First-principles data

r2SCAN meta-GGA predicts that the (01-11) surface of SrCa2P2 [P-3m1] (remark: perhaps lowered by a distortion) has a γ_surf of 0.74 J m-2.

r2SCAN meta-GGA gives Y2ZrO5 [Pnma] a K_0 of 187 GPa.